Calculated properties

rev-vdW-DF2 predicts that tetragonal vanadyl phosphate (VPO5) in P4/nmm has a mean electron mass of 1.96 m_e.